WC run on ordered AgAl0.5Ga0.5O2 (No. 10) finished: ΔH_mix relative to AgGaO2 (R-3m) and AgAlO2 (R-3m) = 5.976 meV/atom